DFT results

Ba6MgPbO2 (Fm-3m) was studied in PBEsol, where its DOS within ~0.4 eV of EF equals 0.747 states/eV per atom, its isotropic shear modulus μ (Hill approximation) equals 16.01 GPa, its isotropic Young's modulus in the Voigt–Reuss–Hill (VRH) scheme equals 41.43 GPa, its maximum phonon frequency at Γ (simulation cell) equals 251.8 cm⁻¹, its polycrystalline Poisson's ratio ν (Hill average) equals 0.294 and its longitudinal sound speed in the polycrystalline material equals 3.135 km s⁻¹.

A film, in (100) orientation, of PdGa3 (thickness ≈ 8 Å, Cd substituted for the outermost Ga) was studied in SCAN+rVV10, where its DOS within ~0.2 eV of EF equals 0.350 states/eV per atom.

Within PBEsol, BaWN3 (C2/m) is found to have a theoretical Eg^dir of 1.219 eV.

A Cl-for-O substitution (Cl_O) (site 4 of 8) in Mg3Cd2Zn3O8 (Cm) (1 out of 16) was studied in r2SCAN, where its lattice parameter a equals 22.77 angstrom, its unit cell dimension b equals 3.357 angstrom, its lattice constant c equals 5.813 angstrom, its average of the 4 shortest interatomic distances from the doping site equals 2.359 angstrom and its relative change in volume per atom equals 4.438 %.

ordered ScP0.5As0.5(11-20) (P63/mmc) (slab thickness = 9.4 Å) was studied in MACE-MPA-0 (machine-learned potential), where its γ_surf equals 1.29 J/m^2.

The (100) surface of NbSiC2 (Pmn21) (6.3 Å film) was studied in PBEsol, where its DOS within ~0.2 eV of EF equals 0.360 states/eV per atom.

Within r2SCAN, a Zn-for-Ga substitution (Zn_Ga) (site 1 of 3) in InGa5P4As2 (C222) (1 out of 10) is found to have a substitution energy of 0.86 eV.

Within HSE06, a neutral In antisite on the Rh site (In_Rh) in RhPd2In4 (I4/mmm) (28-atom supercell, elemental reference states) (remark: doubtful: it includes the strain energy of another functional's geometry) is found to have a defect formation energy of 2.40 eV.

YCu4Al2(101) (I4/mmm) (slab thickness = 11.9 Å) was studied in WC (remark: doubtful: it includes the strain energy of another functional's geometry), where its γ_surf equals 1.60 J/m^2.

Within PBEsol, WPtAu(101) (P4/nmm) (slab thickness = 8.1 Å) is found to have a theoretical E_gap of 0.00 eV.

Within PBEsol, LaYInGa(110) (P4mm) (slab thickness = 13.0 Å) is found to have a theoretical E_gap of 0.00 eV.

A Cl-for-N substitution (Cl_N) in TaMoN (P4/nmm) (1 out of 8) was studied in PBEsol, where its DOS within ~0.4 eV of EF equals 0.336 states/eV per atom.